- Co$_{3}$Cr$_{2}$F$_{15}$ (C2/c, monoclinic): r2SCAN+U fit to orders spin-wave bandwidth (total-energy mapping method) 67 meV, Curie-Weiss temperature from energy mapping -402 K, spin-wave velocity v$_{sw}$ from exchange constants fitted to different magnetic orders 11.2 km/s, mean-field Néel temperature T_N from energy mapping 483 K
- CsMnCl$_{3}$ (Pm-3m, cubic): r2SCAN+U fit to orders spin-wave bandwidth (total-energy mapping method) 11 meV, Curie-Weiss temperature from energy mapping -133 K, spin-wave velocity v$_{sw}$ from exchange constants fitted to different magnetic orders 4.9 km/s, mean-field Néel temperature T_N from energy mapping 106 K [experiment: CsMnCl3 (trigonal, R-3m): Curie-Weiss temperature = -145 K]
- calcite-type FeBO$_{3}$: r2SCAN+U fit to orders spin-wave bandwidth (total-energy mapping method) 43 meV, Curie-Weiss temperature from energy mapping -460 K, spin-wave velocity v$_{sw}$ from exchange constants fitted to different magnetic orders 15.9 km/s, mean-field Néel temperature T_N from energy mapping 413 K
- Cs$_{3}$Fe$_{2}$Cl$_{9}$ (P-3m1, trigonal): r2SCAN+U+rVV10 fit to orders spin-wave bandwidth (total-energy mapping method) 21 meV, Curie-Weiss temperature from energy mapping -278 K, spin-wave velocity v$_{sw}$ from exchange constants fitted to different magnetic orders 9.0 km/s